Computed values

RPBE on rescaled r2SCAN geometries predicts that a free-standing 0.39 nm thick (100) film of Ir (Fm-3m) (2 atomic layers) (remark: the relaxation wasn't fully converged; functionals differ widely on its moments) has a g(E_F), electronic density of states per atom at the Fermi level of 1.63 states/(eV atom).
RPBE on rescaled r2SCAN geometries gives a free-standing 0.8 nm diameter [110] nanowire of RuAl (Pm-3m) (16 atoms per repeat, as Al8Ru8) a g(E_F), electronic density of states per atom at the Fermi level of 0.736 states/(eV atom).